Ag₃In₄ in Amm2, Cd at the In position (11-fold site), 25% Cd by PW91 → electronic density of states near the Fermi level (within about 0.4 eV) 0.321 states/eV per atom
ordered Ge₀.₅Sn₀.₅O₂ in Cmmm, (010)-oriented surface, 13.3 Å film by PBEsol → conduction band minimum below the vacuum level 7.08 eV
Ni5Pt3GeSi7 in Pm by PBE → heat of formation -0.53 eV atom⁻¹
MoFe2B4 in Immm by PBEsol → electronic density of states near the Fermi level (within about 0.2 eV) 0.527 states/eV per atom, spin polarization P close to the Fermi level -61.97 %, maximum spin magnetic moment on a single atom 0.671 μB
ordered Ga₀.₈Al₀.₂P in R3m, (112̄0)-oriented surface, 5.8 Å film by PBEsol → specific surface energy 0.96 J m⁻²
TiAl2 in Cmmm, Hf substituting for Ti, 1 in 12 by PBEsol → electronic density of states near the Fermi level (within about 0.4 eV) 0.477 states/eV per atom
Mo₂CrWB₁₆ in P1̄ by PBEsol → heat of formation -0.22 eV atom⁻¹
C54 TiSi2 in Fddd, (100) surface, 7.1 Å film by PBEsol → specific surface energy 2.37 J m⁻²
PtNi₂ in Immm, (100)-oriented surface, 4.0 Å film by vdW-DF-C09 → specific surface energy 3.02 J m⁻²
TiTaN2 in P-3m1 by PBEsol (remark: doubtful: it includes the strain energy of another functional's geometry) → heat of formation -1.39 eV atom⁻¹
cubic CdS in F4̄3m by r2SCAN → modulus of rigidity (Hill average) 17.29 GPa, polycrystalline Young's modulus (Hill) 47.39 GPa, elastic tensor component C11 73.64 GPa, elastic tensor component C12 54.68 GPa, elastic tensor component C44 25.83 GPa, Voigt-Reuss-Hill Poisson ratio ν_VRH 0.370; vs experiment: CdS (P63mc): Young's modulus 45 GPa; CdS (hexagonal, P63mc): shear modulus 15 GPa (293 K, polycrystal average from single-crystal data), Poisson's ratio 0.38 (polycrystal, 293 K)
rhombohedral Sb₂Te₃, neutral Sb self-interstitial, 35-atom cell, Sb-rich by LDA (remark: doubtful: it includes the strain energy of another functional's geometry) → E_form 1.66 eV
NiZnS₄ in P2₁/c, (010)-oriented surface, 8.6 Å film by PBEsol → electronic density of states near the Fermi level (within about 0.2 eV) 0.497 states/eV per atom
NiCuAl in Cm, (010)-oriented surface, 5.5 Å film by AM05 → electronic density of states near the Fermi level (within about 0.2 eV) 0.534 states/eV per atom
ordered In₀.₅Ga₀.₅As₀.₅P₀.₅ in I2₁2₁2₁ by PET-OMat-S (machine-learned potential) → largest normal-mode wavenumber at the simulation cell's Brillouin-zone center 319.7 cm^-1, mixing energy relative to InGaAs₂ and InGaP₂ in the P4̄m2 structure 3.928 meV per atom
PtPdSi₂ in Pmc2₁, Zn at the Pt position, 25% Zn by PBEsol → electronic density of states near the Fermi level (within about 0.4 eV) 0.290 states/eV per atom
Al2Ga4P3As3 in P1, neutral P-on-Ga antisite (site 2 of 4), 36-atom cell by r2SCAN → average outward movement of the atoms coordinating the defect site 0.059 Å, largest host-atom relaxation distance 0.102 Å
VTaSe₄ in P6̄m2, neutral Se monovacancy (next to 3 Ta), 24-atom cell, from the pure elements by PBE (remark: doubtful: it includes the strain energy of another functional's geometry) → E_form 2.26 eV
alpha-NaS in P-62m, (10-10) surface, 11.0 Å film by PBE (remark: doubtful: the gap is so narrow that the bands may be crossed or inverted) → computed VBM–CBM gap 0.13 eV
ZnSiN₂ in R3m, Ge at the Si position, 1 in 7 by optB88-vdW (remark: doubtful: it includes the strain energy of another functional's geometry) → energy of substitution 2.02 eV
PbZr2SnO8 in Cmm2 by SevenNet-0+D3(BJ) (machine-learned potential) → heat of formation -2.34 eV atom⁻¹
ZrTi7N4 in Amm2, (010) surface, 7.0 Å film by PBE → specific surface energy 2.24 J m⁻²
CoFe in Amm2, (010)-oriented surface, 6.0 Å film by PBE → work function φ 4.82 eV
hexagonal La₂O₃ in P3̄m1, Sr at the La position, 16.7% Sr by PBEsol (remark: doubtful) → total spin magnetic moment of the cell 1 μB
B1 HfC by SevenNet-l3i5 (machine-learned potential) → volume per atom 12.6 Å³ per atom
As₂Se₃, two-dimensional crystal by r2SCAN → IP 5.19 eV
ordered Sn₀.₇₅Si₀.₂₅ in I4̄2d, (110)-oriented surface, 5.6 Å film by SevenNet-l3i5 (machine-learned potential) → specific surface energy 0.22 J m⁻²
FeCo₂Zn in P4/mmm by PET-OMat-S (machine-learned potential) → heat of formation -0.05 eV atom⁻¹
ordered Al₀.₅In₀.₅P₀.₅As₀.₂₅Sb₀.₂₅ in Pm by HSE06 → computed VBM–CBM gap 1.05 eV
YAgSe₂ in P3m1, (112̄0)-oriented surface, 4.1 Å film by LDA → conduction band minimum below the vacuum level 3.91 eV
Al₂Ni in P3̄m1, (112̄0)-oriented surface, 8.3 Å film by MACE-MPA-0 (machine-learned potential) → specific surface energy 1.28 J m⁻²
CoZnO₂ in R3̄m, Cr at the Co position, 1 in 7 by PBEsol (remark: not the ground state) → lattice parameter along the a axis 2.945 Å, unit cell dimension c 15.07 Å, ⟨d_NN⟩ (dopant site, 6-fold coordination) 2.022 Å, volume change per atom 0.281 %